DD-RSH-CAM with spin-orbit coupling run on LiGe₆(BF₄)N₆F₆ (P-3, #147) finished: calculated excess of the smallest direct bandgap over the fundamental bandgap at the DD-RSH-CAM level = 0.00 eV
DD-RSH-CAM with spin-orbit coupling run on NaLi₂Al₃Sb₂Te₂Br₂ (P-4m2, #115) finished: calculated excess of the smallest direct bandgap over the fundamental bandgap at the DD-RSH-CAM level = 0.00 eV
DD-RSH-CAM run on V₂O₅ (C2/m, #12) finished: calculated excess of the smallest direct bandgap over the fundamental bandgap at the DD-RSH-CAM level = 0.40 eV
DD-RSH-CAM with spin-orbit coupling run on Mg₃WO₆ (R-3, #148) finished: calculated excess of the smallest direct bandgap over the fundamental bandgap at the DD-RSH-CAM level = 0.12 eV
DD-RSH-CAM with spin-orbit coupling run on LiCu₃Zr₂O₆ (C2/m, #12) finished: calculated excess of the smallest direct bandgap over the fundamental bandgap at the DD-RSH-CAM level = 0.17 eV
DD-RSH-CAM with spin-orbit coupling run on In₂AlP₃ (Imm2, #44) finished: calculated excess of the smallest direct bandgap over the fundamental bandgap at the DD-RSH-CAM level = 0.00 eV
DD-RSH-CAM with spin-orbit coupling run on chalcopyrite-type ZnSnP₂ finished: calculated excess of the smallest direct bandgap over the fundamental bandgap at the DD-RSH-CAM level = 0.00 eV
DD-RSH-CAM with spin-orbit coupling run on Sb₂TeS₂ (R3m, #160) finished: calculated excess of the smallest direct bandgap over the fundamental bandgap at the DD-RSH-CAM level = 0.07 eV